According to PBEsol, AlBAsSb (Pmm2) (+0.5% biaxial strain in the (001) plane) has an electronic density of states near the Fermi level (within about 0.2 eV) of 0.073 states/eV per atom, a total energy per atom referenced to zero strain of 0.417 meV atom⁻¹ and an avg. in-plane stress (+ = tension) of 0.684 GPa.

According to WC, ScW₂B₄ (Immm, orthorhombic) has an electronic density of states near the Fermi level (within about 0.2 eV) of 0.203 states/eV per atom.